First-principles data

Within HSE06 ΔSCF on r2SCAN+rVV10 geometries, a C atom (bonded to 2 H, C and S) of intact adsorbed EtSH on fluorinated monoclinic HfO2(001) surface with 7.6 bridging F atoms per nm² (surface coverage 0.95 nm⁻²) (remark: not checked against measurements; one of several forms of this termination; the surface is metastable, as it has a lower form) is found to have a ΔE_B(C 1s) vs. C bonded to 2 H, C and S in the free CH3CH2SH molecule of -0.28 eV.
A C atom (bonded to 3 H and C; one of 8 alike) of intact adsorbed Hf(NEt2)4 on amorphous Al2O3 with a surface OH density of 7.2 nm⁻² (surface coverage 0.45 nm⁻²) was studied in r2SCAN ΔSCF on r2SCAN+rVV10 geometries (remark: not checked against measurements; one small patch, and a learned potential made the glass; the surface is metastable, as it has a lower form; at best metastable, as a reacted form is lower), where its core-level C 1s binding-energy shift (relative to C bonded to 3 H and C in gaseous Hf(NEt2)4) equals -0.90 eV, its initial-state part of the C 1s shift (relative to C bonded to 3 H and C in gaseous Hf(NEt2)4) equals -0.26 eV and its final-state (screening) part of the C 1s shift (relative to C bonded to 3 H and C in gaseous Hf(NEt2)4) equals -0.64 eV.
A C atom (in C7H9Mn; bonded to 2 H and 2 C) of the adsorbed product of the step O-H* + Mn(EtCp)2 → O-Mn(EtCp)* + EtCpH on α-cristobalite SiO2 (101) with silanol number α_OH = 4.9 nm⁻² (single silanols) (surface coverage 0.61 nm⁻²) was studied in r2SCAN ΔSCF on r2SCAN+rVV10 geometries (remark: not checked against measurements; the free molecule's spin state is unsure; the product may have lower forms), where its XPS chemical shift of C 1s vs. C bonded to 4 H in CH4(g) equals -0.77 eV, its C 1s XPS shift due to initial-state effects, relative to C with 4 bonded H neighbors in CH4 vapor equals 0.77 eV and its final-state component ΔE_final of the C 1s shift from C bonded to 4 H in CH4 gas equals -1.54 eV.